Within r2SCAN+U fit to orders, spinel Mn2ZnO4 (transition: Néel) is found to have a Curie-Weiss temperature by the fit to orders of -186 K. Measurements on it find a Curie-Weiss temperature of -450 K.
Within r2SCAN+rVV10, potassium titanium telluride (K5Ti6Te12) in P1, no. 1 is found to have a density of 3.97 g/cm³, an energy above competing phases of 94 meV/atom and a cohesive energy of 3.72 eV/atom.
The (11-20) surface of NbN in P-62m was studied in PBEsol, where its surface energy equals 2.90 J/m².
copper platinum selenide (CuPtSe2) in P2/m, no. 10 was studied in r2SCAN+rVV10, where its volume equals 18.6 Å³ per atom.
Li2TaO3 in Cmcm was studied in r²SCAN, where its density equals 7.32 g/cm³, its energy above competing phases equals 11 meV/atom and its cohesive energy equals 5.93 eV/atom.
Within r²SCAN, double perovskite OsCa3O6 (remark: the magnetic order is undecided) is found to have a largest atomic moment of 0.92 μB, a magnetisation of 0.18 T and a lead of parallel spins over the best other order of -1 meV per magnetic atom.
barium calcium platinum arsenide (BaCaPtAs2) in Pnma, no. 62 was studied in r²SCAN, where its density equals 6.81 g/cm³, its energy above competing phases equals 2 meV/atom and its cohesive energy equals 4.32 eV/atom.
Within r2SCAN+U, GeVO4 in Cmmm, no. 65 (remark: without LO-TO splitting) is found to have a highest zone-center phonon of 829 cm⁻¹.
intermetallic ErNi2Al5 in Immm, no. 71 was studied in r²SCAN, where its density equals 5.48 g/cm³, its energy above competing phases equals 25 meV/atom and its states at Fermi level equals 0.27 per eV per atom.
CsScGeS4 in I222 was studied in r2SCAN+rVV10, where its formation energy equals -1.29 eV per atom.
RuSi2O6 in P-31m, no. 162 was studied in r²SCAN (remark: the magnetic order is undecided), where its largest atomic moment equals 1.12 μB and its magnetisation equals 0.00 T.
molybdenum cobalt carbide (Mo3Co2C) in P4132, no. 213 was studied in r²SCAN, where its volume equals 12.4 Å³ per atom.